Computed values

4H-SiC (P63mc) doped with 3.8×10²⁰ cm⁻³ In (0.781% of the C sublattice), neutral dopants in periodic images, 4 Si neighbours (hexagonal site), cell of undoped host at r2SCAN, 3m by r²SCAN (remark: not checked against measurements; another form is close in energy, and other methods may prefer it) -> mean radius R1 of the first coordination shell of In 2.286 angstrom, shortest In nearest-neighbor distance 2.274 angstrom, longest In nearest-neighbor bond length 2.290 angstrom, displacement Δr of In relative to the host lattice site 0.04 angstrom, magnetic moment per dopant atom 0.99 μ_B, mean bond distance between the atom to be replaced and its first neighbours in the perfect host crystal 1.886 angstrom